Computed values

crystal  space group  case  experimental value  functional  theoretical electronic band gap [eV]
CuIr3  Pm-3m  -  -  r2SCAN  0.0
zinc-blende SiGe (110)  -  9.8 Å film, hydrogen-capped  Si0.5Ge0.5 (alloy, amorphous): optical gap 1.45 eV (film, hydrogenated a-Si,Ge:H, about 50 at.% Ge, glow discharge, Tauc plot)  PBE  1.2
pyrite FeS2  Pa-3  -  -  GLLB-SC  1.4
CoAl3  R-3m  (11-20) surface, 5.6 Å film  -  r2SCAN  0.0
InGaAl2S6 (010)  Cm, monoclinic  7.4 Å film  -  PBEsol  0.7
InGaNAs  P3m1  (11-20) surface, 5.6 Å film  -  PBEsol  0.5
HfTiS4  P2/m, monoclinic  -  -  HSEsol  0.7
MgZnSe2  P6_3mc, hexagonal  -  -  PBEsol  1.6
Mg3Zn2O5  Immm, orthorhombic  -  -  r2SCAN  3.4
PdPtSn8 (100)  C222, orthorhombic  9.6 Å film  -  PBEsol  0.0
Ta4V  Fmmm  (010) surface, 4.6 Å film  -  PBE  0.0
Pb2MgMoO6  I4/m  -  -  AM05  1.5
Ta3In5  Im-3m, cubic  -  -  r2SCAN  0.0
Hf2Se3S3  Pm, monoclinic  -  -  HSE06@PBE  0.6
wurtzite CdSe  P63mc  (10-10) surface, 11.2 Å film  bulk CdSe (P63mc): band gap 1.7 eV (300 K)  HSE06@PBE  1.9
delafossite copper indium oxide (11-20)  R-3m, rhombohedral  10.1 Å film  -  vdW-DF-cx  0.2